First-principles data

When MnFe₂CoGe₂ (P3m1) is calculated with GGA-PBEsol, the ΔE_f is -0.2 eV per atom.
We ran PET-OMat-S (machine-learned potential) on Mg₆SSe₄Te (P3m1) (remark: without LO-TO splitting) and found that its highest Γ-point phonon frequency is 359 cm^-1.